First-principles data

At the DFT-r2SCAN level, Ta substituting for V in Sr2VN3 (C2/c) (1 in 4) shows a substitution energy of 0.15 eV.

According to DFT-r2SCAN, a Sb substitutional on Lu in M-type LuTaO4 (C2/c) (1 in 4) has a substitution energy of 7.53 eV.